Simulation summary

formula; system; method; distance from the C atom to its nearest neighbour, Sb (charge 0) [Å]; displacement of the C atom from the lattice site (charge 0) [Å]; distance from the C atom to its nearest neighbour, Sb (charge -1) [Å]; displacement of the C atom from the lattice site (charge -1) [Å]
zinc-blende GaSb; C_{Ga} center; r2SCAN+rVV10; 2.33; 0.05; 2.33; 0.09